formula & case & method & remark & BE of occupied level 9 (levels counted from the highest, degeneracies grouped) [eV] & BE of occupied level 10 (levels counted from the highest, degeneracies grouped) [eV] & BE of occupied level 11 (levels counted from the highest, degeneracies grouped) [eV] \\
\hline
gaseous GeCl(OH)3 & name: chlorotrihydroxygermane & G0W0@ωB97X-D3(BJ)//ωB97X-D3(BJ) & not checked against measurements & 25.4 & 31.5 & 32.2 \\
gaseous SeMe(vinyl) & name: methyl(vinyl)selenium & G0W0@ωB97X-D3(BJ)//ωB97X-D3(BJ) & not checked against measurements & 21.0 & 23.6 & 25.0 \\